Computed values

At the r2SCAN+rVV10 level, Li3CuBr3Cl (space group P3m1, #156) shows a cell volume per atom of 22.7 Å³/atom. At the r2SCAN level, LiZrIn2 (space group Fm-3m, #225) shows a cell volume per atom of 21.2 Å³/atom. According to r2SCAN+rVV10, Y2O2(C4O4) (space group C2/m) has a static ε_r of 8.7. At the r2SCAN+U level, MnCl3 (space group Cc) shows a mass per unit volume of 2.78 g/cm^3 and a formation energy ΔE_cp relative to the most competing phases of 41 meV/atom.